Crystal  System  Functional  mag. moment on the SiF2(OH) (atomic spheres, 124.43 fs) [μ_B]
α-cristobalite SiO2(101) with 4.9 F per square nanometre, onto which 3.7 HF per square nanometre were added  recoil ejection of SiF2(OH) from the surface, kick along the outward normal to the group SiF2(OH) as a whole, which has 1 Si-O bond to the surface and whose Si lies 1.03 Å below the highest atom, 1.63 nm² cell at 0 K, one trajectory after a recoil of 13.49 eV  r2SCAN molecular dynamics  0.34